Computed values

PET-OMAD-S (machine-learned potential) gives TaNb (Pm-3m) an alloy formation energy referenced to the Im-3m phases of tantalum and niobium of 2.624 meV atom⁻¹.